DFT results

formula; space group; theory; result
C₈H₃₀N₄O₂₄Sc₂; P-1, no. 2; r²SCAN+rVV10; "hole mass (at 2° from [110]) 6.5 m_e; hole mass (at 10° from [1−10]) 21 m_e"
K-Li-Ac-Bi compound KLi₂AcBi₂; P-3m1, no. 164; r²SCAN+rVV10; "electron density of states mass 2.0 m_e; effective density of conduction states at 300 K 6.8e+19 per cm³; distance to the next conduction band 1.29 eV; hole mass 0.43 m_e; hole density of states mass 0.88 m_e; effective density of valence states at 300 K 2.1e+19 per cm³"
ordered MoTe₀.₅S₁.₅; P3m1, no. 156; r²SCAN+rVV10; electron mass (in the ab plane) 0.42 m_e
VRh5Ga4; Cmmm; r²SCAN; states at the Fermi level 0.42 per eV per atom
Cu-Au-Zn-Al compound CuAuZnAl; F-43m, no. 216; r²SCAN; "permittivity at 633 nm (ε1) -7.1; permittivity at 633 nm (ε2) 27"
Rh-Ga compound RhGa₃; Cmcm, no. 63; r²SCAN; "mean Bader charge (Rh) -0.92 e; mean Bader charge (Ga) 0.31 e"
lanthanum iridium silicide LaIr₃Si₂; P6/mmm, no. 191; r²SCAN; "electrons per atom (filled shells, Si 3p) 2.7; band centre from the Fermi level (filled shells, Si 3p) -4.76 eV"
Mg-Pd-Au compound Mg₂Pd₄Au₃; C2/m, no. 12; r²SCAN; "field gradient Vzz (Mg) -0.23 ×10²¹ V/m²; field gradient's asymmetry (Mg) 0.85; quadrupole coupling size (Mg) 1.09 MHz; highest NQR line (Mg) 0.294 MHz"